Calculated properties

## LiMg2ReN4 (Pmn21)
DFT (r2SCAN) results
Li-projected ⟨ωph⟩: 347 1/cm
Mg-projected ⟨ωph⟩: 317 1/cm
Re-projected ⟨ωph⟩: 207 1/cm
N-projected ⟨ωph⟩: 556 1/cm

## CuAlSnS4 (Imma)
DFT (r2SCAN) results
Cu-projected ⟨ωph⟩: 116 1/cm
Al-projected ⟨ωph⟩: 268 1/cm
Sn-projected ⟨ωph⟩: 143 1/cm
S-projected ⟨ωph⟩: 270 1/cm

## CsGdTe4 (P4/nbm)
r2SCAN+rVV10 results
Cs-projected ⟨ωph⟩: 55 1/cm
Gd-projected ⟨ωph⟩: 98 1/cm
Te-projected ⟨ωph⟩: 95 1/cm

## eta-carbide Mo3Co3C
DFT (r2SCAN) results
Mo-projected ⟨ωph⟩: 160 1/cm
Co-projected ⟨ωph⟩: 207 1/cm
C-projected ⟨ωph⟩: 588 1/cm

## Er4Ir7Ge6 (Im-3m)
DFT (r2SCAN) results
Er-projected ⟨ωph⟩: 109 1/cm
Ir-projected ⟨ωph⟩: 129 1/cm
Ge-projected ⟨ωph⟩: 202 1/cm

## copper indium diselenide (I-42m)
r2SCAN+rVV10 results
Cu-projected ⟨ωph⟩: 131 1/cm
In-projected ⟨ωph⟩: 118 1/cm
Se-projected ⟨ωph⟩: 149 1/cm

## Mn2FeGe5 (P-4n2)
DFT (r2SCAN) results
average phonon frequency: 181 1/cm
Debye temperature from the first moment of the phonon density of states: 347 K
maximum phonon gap: 0 1/cm
E_ZPE: 33.6 meV per atom
gravimetric heat capacity at constant volume (298 K): 0.351 J g⁻¹ K⁻¹

## CuCoO3 (R-3)
r2SCAN+U results
Cu-projected ⟨ωph⟩: 255 1/cm
Co-projected ⟨ωph⟩: 337 1/cm
O-projected ⟨ωph⟩: 501 1/cm

## clinopyroxene MgGeO3 (C2/c)
DFT (r2SCAN) results
Mg-projected ⟨ωph⟩: 324 1/cm
Ge-projected ⟨ωph⟩: 300 1/cm
O-projected ⟨ωph⟩: 491 1/cm

## BaMn(PO4)2 (P-3)
r2SCAN+U results
Ba-projected ⟨ωph⟩: 88 1/cm
Mn-projected ⟨ωph⟩: 353 1/cm
P-projected ⟨ωph⟩: 630 1/cm
O-projected ⟨ωph⟩: 510 1/cm

## LaYO3 (Ibca)
DFT (r2SCAN) results
La-projected ⟨ωph⟩: 143 1/cm
Y-projected ⟨ωph⟩: 189 1/cm
O-projected ⟨ωph⟩: 361 1/cm

## Np2Se5 (P42/nmc)
DFT (r2SCAN) results
Np-projected ⟨ωph⟩: 77 1/cm
Se-projected ⟨ωph⟩: 130 1/cm